1. amorphous oxide with a metal composition of In:Ga:Zn = 3:1:1, Ga atom (bonded to 4 O; 3.85 Å from the defect) at an O vacancy with one H 2.2 Å away (charge -1; as H on metal; the missing O was bonded to 4 In; the metals nearest to the vacant site are In at 1.8 Å, In at 2.0 Å, In at 2.4 Å, In at 2.6 Å and In at 3.7 Å): LAK on r²SCAN geometries (remark: such values missed their lab check; a learned potential made the glass; it may ionize in a larger cell; metals trap two of the electrons, and in HSE06 such forms are almost never as stable as charge +1) quadrupole coupling C_Q of ⁷¹Ga 22.8 MHz
2. ZrO2 in the amorphous state, reaction Zr-O + HBr → Zr-Br + H-O of one molecule with one Zr-O bond, activated complex for one scissile bond (1.96 Å, chosen for a low TS), attacked Zr center bound to 6 O, leaving-group O to 2 Zr at 146° to the scissile bond: r²SCAN+rVV10 (remark: a learned potential made the glass; other bonds change too) Bader charge of the attacked Zr 2.62 e, Bader charge of the leaving O -1.33 e, Bader charge of the molecule's Br -0.27 e, Bader charge of the transferred H 0.25 e
3. perovskite KTaO3 with 1 Nb for Ta in 8 formula units, stress-free, space group R3m: HSE06 on r²SCAN+rVV10 geometries (remark: not checked against measurements) calculated band gap 3.47 eV
4. (CH3)2NNH2* dissociation to CH3N(CH2)NH2* + H* at the (0001) surface of cobalt: optB88-vdW//rev-vdW-DF2 (remark: the same calculation in rev-vdW-DF2 missed its lab check) activation barrier from the adsorbed reactant 0.89 eV, energy of the transition state relative to the gas-phase reactant -0.45 eV